According to ωB97X-D3(BJ), the transition state of the gas-phase protolysis Ir(MeCp)(cod) + N2H4 → Ir(NH2NH)(cod) + MeCpH (singlet path; MeCpH: 1-methylcyclopentadiene, cod: 1,5-cyclooctadiene) has a length of the breaking Ir–C bond of 2.28 Å, an Ir-C Mayer bond order (breaking bond) of 0.91, a length of the breaking H–N bond of 1.58 Å, a H-N Mayer bond order (breaking bond) of 0.20, a d(Ir–N) of the forming bond of 2.05 Å and an Ir–N Mayer bond order (forming bond) of 0.74.
According to ωB97X-D3(BJ), the transition state of the gas-phase protolysis Ir(CH2CHCHCH2)Cp + HCl → Ir(CH2CHCHCH2)Cl + CpH (singlet path) has a length of the breaking Ir–C bond of 2.27 Å, an Ir-C Mayer bond order (breaking bond) of 0.98, a length of the breaking H–Cl bond of 1.43 Å, a H-Cl Mayer bond order (breaking bond) of 0.64, a d(Ir–Cl) of the forming bond of 2.45 Å and an Ir–Cl Mayer bond order (forming bond) of 0.42.